Compound & System & Method & Remark & Result \\
\hline
amorphous indium-gallium oxide (1:2 In:Ga) & O atom (of those within 4 Å) whose 1s level changes most at an O vacancy holding one H (charge +1) & HSE06 ΔSCF on r2SCAN geometries & not checked against measurements; a learned potential made the glass; some sites aren't minima in HSE06; some sites include a lasting rearrangement of the glass & scatter (1σ) of the core-level O 1s binding-energy shift (over 24 sites) 0.50 eV \\
amorphous In-Ga-Zn oxide (In:Ga:Zn = 1:3:2) & hydroxyl's O at an O vacancy holding two H (charge +2) & HSE06 ΔSCF on r2SCAN geometries & a learned potential made the glass; some sites include a lasting rearrangement of the glass & scatter (1σ) of the core-level O 1s binding-energy shift (over 8 sites) 0.58 eV \\
amorphous gallium-zinc oxide (5:1 Ga:Zn) & O atom (of those within 4 Å) whose 1s level changes most at an O vacancy holding one H (charge +1) & LAK ΔSCF on r2SCAN geometries & not checked against measurements; a learned potential made the glass; some sites include a lasting rearrangement of the glass & scatter (1σ) of the core-level O 1s binding-energy shift (over 24 sites) 0.57 eV \\